DFT results

Formula & Space group & System & Theory & Remark & Result \\
\hline
FeV2NbTi2 & C2/m & under biaxial strain of -3% in the (100) plane & r²SCAN & - & atomic volume 14.6 A^3/atom \\
PbIn2CdO6 & R3 & - & MACE-MPA-0 (machine-learned potential) & - & heat of formation -1.41 eV/atom \\
BaSiN2 & I-42d & under biaxial strain of +2.4% in the (110) plane & PBEsol & - & lowest optical phonon frequency at Γ (imaginary shown as negative) 47.70 cm⁻¹; mean electronic dielectric constant ε∞ 6.214; orientationally averaged refractive index in the long-wavelength limit 2.493 \\
RhNiMgIn & Pmmm & - & r²SCAN & doubtful: the cell and its end members may not have kept one structure & E_mix (ref. RhNiMg2 and RhNiIn2, both P4/mmm) -84.84 meV per atom \\